Compound  System  Functional  Remark  Result
amorphous phase of In-Ga-Zn-O with 2:3:1 cation stoichiometry  Ga atom (bonded to 4 O; 3.74 Å from the defect) at an O vacancy holding one H (charge -1; as H on metal; the missing O was bonded to 2 In and 1 Ga; nearest metals Ga at 1.8 Å, In at 2.2 Å, In at 2.2 Å, Ga at 3.4 Å and In at 3.5 Å)  r2SCAN  such values missed their lab check; a learned potential made the glass; it may ionize in a larger cell; metals trap two of the electrons, and in HSE06 such forms are almost never as stable as charge +1; includes a lasting rearrangement of the glass; the sign means little, as η is near 1  gallium-71 quadrupolar coupling C_Q 9.0 MHz; EFG asymmetry parameter η 1
amorphous phase of In-Ga-Zn-O with 1:1:2 cation stoichiometry  Ga atom (bonded to 4 O; 3.65 Å from the defect) at an O vacancy holding one H (charge -1; as H on metal; the missing O was bonded to 2 Ga and 1 Zn; nearest metals In at 1.8 Å, Zn at 2.1 Å, Ga at 2.7 Å, In at 3.0 Å and Ga at 3.1 Å)  r2SCAN  such values missed their lab check; a learned potential made the glass; it may ionize in a larger cell; metals trap two of the electrons, and in HSE06 such forms are almost never as stable as charge +1  gallium-71 quadrupolar coupling C_Q -32.3 MHz; EFG asymmetry parameter η 0.63
amorphous phase of In-Ga-Zn-O with 1:2:1 cation stoichiometry  Ga atom (bonded to 4 O; 3.95 Å from the defect) at an O vacancy (charge 0; the missing O was bonded to 3 In; nearest metals In at 1.8 Å, In at 2.0 Å, In at 2.6 Å, Ga at 3.4 Å and Ga at 4.0 Å)  HSE06 on r2SCAN geometries  such values missed their lab check; a learned potential made the glass; includes a lasting rearrangement of the glass  gallium-71 quadrupolar coupling C_Q -9.9 MHz
amorphous phase of In-Ga-Zn-O with 2:2:1 cation stoichiometry  Ga atom (bonded to 5 O at 1.89 to 1.97 Å), defect-free quenched configuration #2  r2SCAN  such values missed their lab check; a learned potential made the glass  gallium-71 quadrupolar coupling C_Q -14.7 MHz; EFG asymmetry parameter η 0.67
a-InGaZnO4 cooled at a rate of 270 × 10¹² K/s  Ga atom (bonded to 4 O; 2.71 Å from the defect) at interstitial H (charge +1; as a hydroxyl; nearest metals Ga at 2.5 Å, Ga at 2.6 Å, Ga at 2.7 Å, In at 2.8 Å and Zn at 2.8 Å)  r2SCAN  such values missed their lab check; a learned potential made the glass  gallium-71 quadrupolar coupling C_Q 19.6 MHz; EFG asymmetry parameter η 0.78
amorphous In-Ga-Zn oxide (In:Ga:Zn = 4:1:1)  Ga atom (bonded to 4 O; 2.81 Å from the defect) at an O vacancy holding two H (charge 0; as two H on metals; the missing O was bonded to 3 In and 1 Ga; nearest metals In at 2.2 Å, In at 2.2 Å, In at 2.2 Å, Ga at 2.3 Å and In at 3.1 Å)  r2SCAN  such values missed their lab check; a learned potential made the glass  gallium-71 quadrupolar coupling C_Q 12.4 MHz; EFG asymmetry parameter η 0.66
amorphous phase of In-Ga-Zn-O with 3:1:2 cation stoichiometry  Ga atom (bonded to 4 O; 2.78 Å from the defect) at an O vacancy holding two H (charge 0; as two H on metals; the missing O was bonded to 1 In, 1 Ga and 2 Zn; nearest metals Zn at 1.9 Å, Ga at 1.9 Å, Zn at 2.2 Å, In at 2.8 Å and Ga at 3.4 Å)  LAK on r2SCAN geometries  such values missed their lab check; a learned potential made the glass  gallium-71 quadrupolar coupling C_Q 21.0 MHz
amorphous In-Ga oxide (In:Ga = 1:5)  Ga atom (bonded to 5 O at 1.91 to 2.02 Å), defect-free, quenched sample 2  r2SCAN with semicore states  such values missed their lab check; a learned potential made the glass  gallium-71 quadrupolar coupling C_Q 16.1 MHz
amorphous In-Ga-Zn oxide (In:Ga:Zn = 1:4:1)  Ga atom (bonded to 5 O; 3.18 Å from the defect) at interstitial H (charge -1; as H on metal; nearest metals In at 1.9 Å, In at 2.0 Å, Zn at 2.8 Å, In at 2.9 Å and Ga at 3.2 Å)  LAK on r2SCAN geometries  such values missed their lab check; a learned potential made the glass; usually not the lowest form at this charge  gallium-71 quadrupolar coupling C_Q 21.5 MHz
amorphous Ga-Zn-O with Ga:Zn = 5:1  Ga atom (bonded to 5 O; 3.46 Å from the defect) at an O vacancy holding two H (charge 0; as two H on metals; the missing O was bonded to 2 Ga and 2 Zn; nearest metals Zn at 1.8 Å, Ga at 2.0 Å, Ga at 2.1 Å, Zn at 2.3 Å and Ga at 3.3 Å)  LAK on r2SCAN geometries  such values missed their lab check; a learned potential made the glass  gallium-71 quadrupolar coupling C_Q -30.6 MHz
non-crystalline Ga2O3  Ga atom (bonded to 5 O; 3.58 Å from the defect) at an O vacancy holding one H (charge +1; as H on metal; the missing O was bonded to 3 Ga; nearest metals Ga at 1.7 Å, Ga at 2.5 Å, Ga at 2.6 Å, Ga at 3.6 Å and Ga at 3.6 Å)  LAK on r2SCAN geometries  such values missed their lab check; a learned potential made the glass; includes a lasting rearrangement of the glass  gallium-71 quadrupolar coupling C_Q -17.1 MHz
amorphous Ga-Zn-O with Ga:Zn = 2:1  Ga atom (bonded to 4 O at 1.82 to 1.90 Å), defect-free quenched configuration #2  HSE06 on r2SCAN geometries  such values missed their lab check; a learned potential made the glass  gallium-71 quadrupolar coupling C_Q -12.6 MHz
amorphous phase of In-Ga-Zn-O with 2:1:1 cation stoichiometry  Ga atom (bonded to 4 O; 2.72 Å from the defect) at an O vacancy holding one H (charge +1; as H on metal; the missing O was bonded to 2 Ga and 1 Zn; nearest metals Ga at 1.8 Å, Zn at 1.9 Å, Ga at 2.6 Å, Ga at 2.7 Å and Ga at 3.7 Å)  r2SCAN  such values missed their lab check; a learned potential made the glass  gallium-71 quadrupolar coupling C_Q -16.5 MHz; EFG asymmetry parameter η 0.78
amorphous phase of In-Ga-Zn-O with 1:3:2 cation stoichiometry  Ga atom (bonded to 4 O at 1.83 to 1.91 Å), defect-free quenched configuration #2  r2SCAN  such values missed their lab check; a learned potential made the glass  gallium-71 quadrupolar coupling C_Q -14.8 MHz; EFG asymmetry parameter η 0.58
amorphous In-Ga oxide (In:Ga = 2:1)  Ga atom (bonded to 4 O at 1.81 to 1.88 Å) (the higher in coupling of 2 such), defect-free, quenched sample 2  LAK on r2SCAN geometries  such values missed their lab check; a learned potential made the glass  gallium-71 quadrupolar coupling C_Q 30.4 MHz
amorphous phase of In-Ga-Zn-O with 1:3:6 cation stoichiometry  Ga atom (bonded to 4 O; 3.28 Å from the defect) at an O vacancy holding one H (charge -1; as H on metal; the missing O was bonded to 1 Ga and 2 Zn; nearest metals Ga at 1.5 Å, Zn at 1.7 Å, Zn at 1.8 Å, Zn at 2.7 Å and Ga at 3.3 Å)  HSE06 on r2SCAN geometries  such values missed their lab check; a learned potential made the glass; metals trap two of the electrons, and in HSE06 such forms are almost never as stable as charge +1  gallium-71 quadrupolar coupling C_Q 27.4 MHz